a free-standing (010) film of 6 cation layers cut from polar orthorhombic (Pca21) HfO2, polar axis c, 1×2 cell, bare
functional: r²SCAN+rVV10
remark: not checked against measurements
average cation Bader charge in cation layer 1 from the surface (averaged over both surfaces): 2.57 e
average cation Bader charge in cation layer 2 from the surface (averaged over both surfaces): 2.65 e
average cation Bader charge in cation layer 3 from the surface (averaged over both surfaces): 2.66 e

a free-standing (001) film of 5 cation layers cut from tetragonal (P42/nmc) ZrO2, indexed on a 3.6 × 3.6 × 5.2 Å cell, bare
functional: r²SCAN+rVV10
remark: not checked against measurements
average cation Bader charge in cation layer 1 from the surface (averaged over both surfaces): 2.60 e
average cation Bader charge in cation layer 2 from the surface (averaged over both surfaces): 2.67 e
average cation Bader charge in cation layer 3 from the surface (averaged over both surfaces): 2.68 e

isolated slab with 8 metal-atom layers built from bulk P21/c Hf₀.₅Zr₀.₅O₂ in the (011) orientation, alternating Hf/Zr layers, NH substituted for O at 3 site(s) per 38 Å² cell on each side
functional: r²SCAN+rVV10
remark: not checked against measurements; sensitive to the arrangement of H
average cation Bader charge in cation layer 1 (counted from the surface with the higher vacuum level): 2.51 e
average cation Bader charge in cation layer 2 (counted from the surface with the higher vacuum level): 2.59 e
average cation Bader charge in cation layer 3 (counted from the surface with the higher vacuum level): 2.65 e
average cation Bader charge in cation layer 4 (counted from the surface with the higher vacuum level): 2.66 e
average cation Bader charge in cation layer 5 (counted from the surface with the higher vacuum level): 2.66 e
average cation Bader charge in cation layer 6 (counted from the surface with the higher vacuum level): 2.64 e

free-standing (10-11) film of 3 cation layers cut from hexagonal (P-3m1) La2O3, indices defined for lattice constants 3.9, 3.9, 6.1 Å, nothing adsorbed
functional: r²SCAN+rVV10
remark: not checked against measurements; the film left that phase as it relaxed, and what it became depends on the search
average cation Bader charge in cation layer 1 (counted from the surface with the higher vacuum level): 2.03 e
average cation Bader charge in cation layer 2 (counted from the surface with the higher vacuum level): 2.11 e
average cation Bader charge in cation layer 3 (counted from the surface with the higher vacuum level): 1.99 e

unsupported (001) slab of rutile TiO₂ (space group P42/mnm) containing 10 cation layers, cell: 2×2, cell area: 84 Å², H₂O uptake: 12 per face per cell
functional: r²SCAN+rVV10
remark: not checked against measurements; some molecules are loosely bound and turn easily; sensitive to the arrangement of H
average cation Bader charge in cation layer 1 (counted from the surface with the higher vacuum level): 2.37 e
average cation Bader charge in cation layer 2 (counted from the surface with the higher vacuum level): 2.37 e
average cation Bader charge in cation layer 3 (counted from the surface with the higher vacuum level): 2.36 e
average cation Bader charge in cation layer 4 (counted from the surface with the higher vacuum level): 2.37 e
average cation Bader charge in cation layer 5 (counted from the surface with the higher vacuum level): 2.37 e
average cation Bader charge in cation layer 6 (counted from the surface with the higher vacuum level): 2.37 e

freestanding (10-10)-oriented film of wurtzite GaN (P63mc, 6 cation layers thick), cell: 2×1, cell area: 33 Å², H₂O uptake: 3 per face per cell
functional: r²SCAN+rVV10
remark: not checked against measurements
average cation Bader charge in cation layer 1 from the surface (averaged over both surfaces): 1.72 e
average cation Bader charge in cation layer 2 from the surface (averaged over both surfaces): 1.62 e
average cation Bader charge in cation layer 3 from the surface (averaged over both surfaces): 1.62 e

free-standing α-Al₂O₃(01-12) thin film (corundum, R-3c, 3 cation layers), indices defined for lattice constants 4.8, 4.8, 13.0 Å, nothing adsorbed
functional: r²SCAN+rVV10
remark: not checked against measurements
average cation Bader charge in cation layer 1 (counted from the surface with the higher vacuum level): 2.48 e
average cation Bader charge in cation layer 2 (counted from the surface with the higher vacuum level): 2.51 e
average cation Bader charge in cation layer 3 (counted from the surface with the higher vacuum level): 2.50 e

10-cation-layer free-standing (110) slab of NaCl-type AlN (Fm-3m), unpassivated
functional: r²SCAN+rVV10
remark: not checked against measurements
average cation Bader charge in cation layer 1 from the surface (averaged over both surfaces): 2.29 e
average cation Bader charge in cation layer 2 from the surface (averaged over both surfaces): 2.46 e
average cation Bader charge in cation layer 3 from the surface (averaged over both surfaces): 2.47 e
average cation Bader charge in cation layer 4 from the surface (averaged over both surfaces): 2.47 e
average cation Bader charge in cation layer 5 from the surface (averaged over both surfaces): 2.47 e